PBEsol predicts that MgLaY (I4mm) has a ΔE_f of 0.0 eV per atom.